Computed values

Crystal; Symmetry; System; Method; Calculated band gap [eV]; expt.
TiYB4; Pmmm; 1 + 1 superlattice; MS2; 0.00; -
Bi4As2Se3; P-3m1; -1% uniaxial strain along [1-100]; B3LYP; 1.12; -
ZnMg3O4; C2/m; +0.8% biaxial strain in the (010) plane; DFT (LDA); 3.28; -
chalcopyrite AlCuSe2; -; -1% biaxial strain in the (100) plane; ωB97X; 6.82; unstrained AlCuSe2 (chalcopyrite, I-42d): band gap 2.7 eV (298 K)